DFT results

Sn$_{3}$GeSe$_{4}$ in No. 160 / PBEsol (remark: without LO-TO splitting) / maximum zone-center phonon frequency (no LO-TO splitting): 147 cm-1